Computed values

- Sc2Mn2GeSiC (001) surface in #8, terminated by Ge over Sc and, on the other side, terminated by Si over Sc: DFT (r2SCAN) mean surface energy 1.24 J/m², mean tensile surface stress averaged over directions 2.4 N/m
- Bi2P4O13 in C2/c, (001) surface, ending in BiO over 2 O, from the bulk band edges: DFT (r2SCAN) electron affinity 1.62 eV
- K2H7P3O9 (010) surface in #2, terminated by H over KH: DFT (r2SCAN) surface energy 0.15 J/m2
- Ti4IrAg in P4/mmm, (001) surface, ending in half a plane of Ag over Ti: DFT (r2SCAN) surface energy 1.53 J/m2
- YFeNi4 (001) surface in #65, terminated by FeNi2 over YNi2 and, on the other side, terminated by YNi2 over FeNi2: DFT (r2SCAN) mean surface energy 2.23 J/m², mean tensile surface stress averaged over directions 1.3 N/m
- GaPSeS3 in #1, S_Se, at the defect's most favorable μ limit: r2SCAN with HSE06 band edges formation energy with Fermi level in mid gap -0.01 eV
- Ir2Al9 in #14, Vac_Al^{0}, 2a site (0, 0, 0), Al-rich conditions: DFT (r2SCAN) unrelaxed formation energy 1.99 eV, change of net moment 0.0 μB
- LaNi3In6 (010) surface in #59, terminated by Ni over half a layer of In, half a layer of In and LaNiIn2: DFT (r2SCAN) tensile surface stress averaged over directions 0.9 N/m
- P2S7 in P21/c, (110) surface, ending in S (out of PS) over S, S, P (out of PS) and S, from the bulk band edges: r2SCAN+rVV10 ionization potential 6.52 eV
- monoclinic hafnium oxide, Vac_Hf-Nb_Hf complex: hybrid DFT (HSE06) (remark: Nb_Hf–v_Hf(-4) may not be converged; Nb_Hf–v_Hf can rearrange into a lower defect; v_Hf(-4) may not be converged) binding energy (positive if they attract) (Nb_Hf(0) + v_Hf(-4) → Nb_Hf–v_Hf(-4)) 0.42 eV
- BaBiBS4 in #12, La_Ba: r2SCAN with HSE06 band edges (remark: further charges may be stable) unpaired electrons (charge +2) 1, unpaired electrons (charge +1) 0.00
- CsCl-type TaW, single molybdenum impurity atom: DFT (r2SCAN) (remark: it replaces W; with a chemical potential of -0.18 eV for the replaced atom) heat of solution from its element -0.37 eV
- CoNi4 (0001) surface in #166, terminated by Ni over Ni and Co: DFT (r2SCAN) work function 4.93 eV
- BaMg2Ti2O7 (110) surface in #44, terminated by half a layer of O over MgO, from the bulk band edges: DFT (r2SCAN) ionization potential 6.37 eV
- orthorhombic ruthenium sesquisilicide, H_i: hybrid DFT (HSE06) transition level above valence band (+1/0) 1.09 eV, transition level below conduction band (+1/0) 0.00 eV
- La2Sc2Sn2O (101) surface in #139, terminated by half a layer of ScO over La: DFT (r2SCAN) tensile surface stress averaged over directions 1.1 N/m